Calculations on ZnCu2Sc2 (100) [No. 127] (film thickness 10.5 Å) with mBEEF yield a work function Φ of 3.22 eV.

Calculations on a (110) film of VNi (about 9 Å thick ({100} on the underlying cubic axes), with Pd for the outermost Ni) with HSE06 hybrid DFT yield a work function Φ of 4.62 eV.

Calculations on the (110) surface of CoFe [Pm-3m] (5.9 Å film) with HSE12s yield a work function Φ of 4.79 eV.

With HSE06 hybrid DFT, we obtain for a (10-10) film of AuBi (about 12 Å thick, with Sn for the outermost Bi) (remark: doubtful) a work function Φ of 4.29 eV.

Calculations on V2Co2O7 (110) [No. 12] (film thickness 9.8 Å) with BEEF-vdW yield a work function Φ of 6.38 eV.

With N12, we obtain for Ni5Pd (11-20) [No. 187] (film thickness 6.3 Å) a work function Φ of 4.28 eV.

With HSE06 hybrid DFT, we obtain for La3As2S (100) [No. 71] (film thickness 8.5 Å) a work function Φ of 2.76 eV.

With rev-vdW-DF2, we obtain for GaZn4Pt5 (110) [No. 123] (film thickness 8.0 Å) a work function Φ of 4.91 eV.

Calculations on IrSrBN (100) [No. 129] (film thickness 13.1 Å) with optB88-vdW yield a work function Φ of 3.25 eV.

With vdW-DF2, we obtain for IrLi2Si3 (10-10) [No. 194] (film thickness 8.6 Å) a work function Φ of 4.09 eV.

With r2SCAN+SOC, we obtain for the (100) surface of SrIrSi [P4/nmm] (12.2 Å film) a work function Φ of 3.15 eV.

With HSE06 hybrid DFT, we obtain for the (100) surface of PdNiP [P4/nmm] (7.1 Å film) a work function Φ of 5.15 eV.

Calculations on the (10-10) surface of Mg3Y3IrPt2 [P-62m] (6.3 Å film) with HISS yield a work function Φ of 3.25 eV.

Calculations on Co3Mn2Si (010) [No. 65] (film thickness 11.9 Å) with HSE06 hybrid DFT yield a work function Φ of 4.55 eV.

With r2SCAN meta-GGA, we obtain for CrZrGe (10-10) [No. 189] (film thickness 5.8 Å) a work function Φ of 3.69 eV.

With vdW-DF2, we obtain for AlNiIrY2 (100) [No. 44] (film thickness 6.2 Å) a work function Φ of 3.71 eV.